Computed values

compound, case, functional, remark, "IS energy referenced to the separated reactants, neutral site and gas-phase H2 [eV]", ΔETS vs. neutral site + H2(g) [eV], ΔEFS vs. neutral site + H2(g) [eV]
regular Sn-O bond near the interface of amorphous SiO2 on rutile SnO2(101), "0.8 Å into the rutile SnO2 from interface 1, total charge 0, reaction: Sn-O + H2 → Sn-H + H-O", r2SCAN, one path at one site in one model; the bonds that change differ from those named; not checked against measurements, 1.91, 2.59, 1.04